Computed values

DFT-r2SCAN predicts that interstitially incorporated Co in amorphous Y2O3 (charge +1, mean over cells' lowest sites) (remark: this method missed its lab check; a learned potential made the glass) has a distance from Co to its nearest atom of 1.83 Å.